Calculated properties

Q: What does r2SCAN meta-GGA give for ZrPdCuZn [F$\bar{4}$3m]?
A: The states at the Fermi level is 0.70 per eV per atom.

Q: What does r2SCAN meta-GGA give for ScMnCoB$_2$ [I$\bar{4}$m2]?
A: The states at the Fermi level is 0.42 per eV per atom.

Q: What does r2SCAN meta-GGA give for YZrRuIr [P4mm]?
A: The states at the Fermi level is 0.27 per eV per atom.

Task: estimate the r2SCAN meta-GGA result for BiTi$_8$O$_7$ [Cmmm].
Answer: states at the Fermi level 0.44 per eV per atom

Task: estimate the r2SCAN meta-GGA result for LaIrPdGe$_2$ [P4/nmm].
Answer: states at the Fermi level 0.53 per eV per atom

Task: estimate the r2SCAN meta-GGA result for TiNiRuGa [F$\bar{4}$3m].
Answer: states at the Fermi level 0.52 per eV per atom

Task: estimate the r2SCAN meta-GGA result for CrFeZn$_2$ [P4mm].
Answer: states at the Fermi level 0.38 per eV per atom

Q: What does r²SCAN+rVV10 give for AcSbS [P4/nmm]?
A: The states at the Fermi level is 0.086 per eV per atom.

Task: estimate the r2SCAN meta-GGA result for Ba$_2$Pt$_7$Ga$_{12}$ [P$\bar{6}$].
Answer: states at the Fermi level 0.31 per eV per atom

Q: What does r2SCAN meta-GGA give for YNi$_4$Rh$_2$ [I4/mmm]?
A: The states at the Fermi level is 0.79 per eV per atom.

Q: What does r2SCAN meta-GGA give for Pd$_2$PtCu$_5$ [I4/mmm]?
A: The states at the Fermi level is 0.25 per eV per atom.

Task: estimate the r2SCAN meta-GGA result for Mg$_{14}$HfBi [P$\bar{6}$m2].
Answer: states at the Fermi level 0.51 per eV per atom

Task: estimate the r2SCAN meta-GGA result for PrGa$_6$ [P4/nbm].
Answer: states at the Fermi level 0.13 per eV per atom

Q: What does r2SCAN meta-GGA give for Co$_5$RhIr$_4$ [P$\bar{1}$]?
A: The states at the Fermi level is 0.76 per eV per atom.

Q: What does r2SCAN meta-GGA give for La2PdPt3As4 [P-4m2]?
A: The states at the Fermi level is 0.26 per eV per atom.

Q: What does r2SCAN meta-GGA give for Ca5Zn2Sn [I4/mcm]?
A: The states at the Fermi level is 0.72 per eV per atom.